DFT results

According to PBEsol, Mg4Zr5(100) (No. 139) (18.8 Å thick) has a DOS within ~0.2 eV of EF of 1.149 states/eV per atom.
At the r2SCAN level, Ru2CoNi2Al5 (No. 99) shows a DOS within ~0.2 eV of EF of 0.359 states/eV per atom.
At the PBEsol level, Co5Pd(10-10) (No. 164) (4.4 Å thick) shows a DOS within ~0.2 eV of EF of 1.074 states/eV per atom, a spin polarization ratio near the Fermi energy of -71.94 % and a largest local magnetic moment (spin contribution) of 1.936 Bohr magnetons.
At the HSE06 level, a film with its surfaces parallel to the (100) planes of ScNiC2 (roughly 8 angstroms thick) shows a DOS within ~0.2 eV of EF of 0.272 states/eV per atom.
At the WC level, a film with its surfaces parallel to the (100) planes of Sc5SiSe4 (~9 Å slab cut parallel to the {310} planes of the cubic parent structure) shows a DOS within ~0.2 eV of EF of 0.502 states/eV per atom.
According to HSE06+D3(BJ), an isolated sheet of Zr3TaSe8 (No. 166) (layer count 1) has a DOS within ~0.2 eV of EF of 0.334 states/eV per atom.
According to PBEsol+SOC, Ir4Co (R-3m) has a DOS within ~0.2 eV of EF of 1.014 states/eV per atom, a largest local magnetic moment (spin contribution) of 1.477 Bohr magnetons and a largest absolute orbital contribution to an atom's magnetic moment of 0.088 Bohr magnetons.
According to HSE06, Mo4BSi(101) (No. 124) (9.2 Å thick) has a DOS within ~0.2 eV of EF of 0.335 states/eV per atom.
At the r2SCAN level, Zr3O (No. 182) shows a DOS within ~0.2 eV of EF of 0.634 states/eV per atom.
At the HSE06 level, MgRuAs(10-10) (No. 189) (17.3 Å thick) shows a DOS within ~0.2 eV of EF of 0.355 states/eV per atom.
At the LDA level, CuZnAs(110) (No. 216) (6.1 Å thick) shows a DOS within ~0.2 eV of EF of 0.262 states/eV per atom.
At the r2SCAN level, a (10-10) film of Mg3RhCu2In3 (about 13 Å thick (on the ordered crystal's own axes), with Hg for the outermost In) shows a DOS within ~0.2 eV of EF of 0.403 states/eV per atom.
At the PBEsol level, Hf2VC3(10-10) (No. 164) (5.5 Å thick) shows a DOS within ~0.2 eV of EF of 0.304 states/eV per atom.
According to LDA, Ti3MoCo2Si3(010) (No. 38) (21.5 Å thick) has a DOS within ~0.2 eV of EF of 0.709 states/eV per atom.
According to r2SCAN, the (010) surface of La2Fe2Al2C (C2/m) (4.2 Å film) has a DOS within ~0.2 eV of EF of 0.729 states/eV per atom.
According to HSE06, the (110) surface of Ga-III (I4/mmm) (9.9 Å film) has a DOS within ~0.2 eV of EF of 0.477 states/eV per atom.